Calculated properties

formula	case	functional	remark	principal component of A(¹⁷⁷Hf) with the smallest absolute value [MHz]	¹⁷⁷Hf A-tensor eigenvalue of intermediate magnitude [MHz]	¹⁷⁷Hf HFC principal value Aii (greatest in magnitude) [MHz]
monoclinic HfO2	substitutional Mo impurity at the Hf site (Mo_Hf), charge -3, spin 1/2, about C1 symmetry, nucleus: Hf with 7 O at 1.99 to 2.29 Å, 3.89 Å from the atom with the most spin	DFT-HSE06	hardly checked against measurements for such a metal; this charge is never the stable one; the isotropic part lacks core polarization	6.08	6.11	6.92